adsorbate-free α-quartz SiO2(0001) slab capped by siloxane linkages, reaction WF6 → WF5* + F* (dissociative adsorption), simulation box cross-sectional area: 1.44 nm2 by rev-vdW-DF2//r2SCAN+rVV10 (remark: r2SCAN+rVV10 missed its lab check on barriers; may be largely strain) => E_act (adsorbed reactants → TS) 2.57 eV, E_TS relative to the separated reactants 2.36 eV, effective barrier (largest climb from any state to a later one along the reaction path) 2.57 eV
otherwise H-terminated Ge(110), reaction GeH3SiH3(g) → GeH3* + SiH3* (dissociative adsorption) at two bonded surface atoms (bare Ge and bare Ge), slab model with a 1.36 nm² lateral cell by RPBE//r2SCAN+rVV10 (remark: r2SCAN+rVV10 missed its lab check on barriers; a lower path may exist) => barrier height referenced to the adsorbed state 0.73 eV, transition state energy with respect to the isolated reactants 0.95 eV, overall reaction barrier, maximum energy rise from any state to a subsequent state 0.95 eV
otherwise H-passivated GaN(0001) slab with the 2×2 N-adatom structure, reaction OH* + H* → H2O(g) (recombinative desorption) at an adatom and the nearest rest atom (N-H and Ga-OH), slab model with a 1.05 nm² lateral cell by HSE06-D3(BJ)//r2SCAN+rVV10 (remark: r2SCAN+rVV10 missed its lab check on barriers; the saddle may be that of another motion) => activation energy 2.66 eV
otherwise H-passivated Si(001)-2×1 surface with rebonded SB steps, reaction Ge2H6(g) → Ge2H5* + H* (dissociative adsorption) at the two atoms of the upper terrace's last dimer (bare Si and bare Si), slab model with a 4.73 nm² lateral cell by RPBE//r2SCAN+rVV10 (remark: r2SCAN+rVV10 missed its lab check on barriers) => barrier height referenced to the adsorbed state 0.15 eV, transition state energy with respect to the isolated reactants 0.24 eV, reverse barrier 2.09 eV, overall reaction barrier, maximum energy rise from any state to a subsequent state 0.24 eV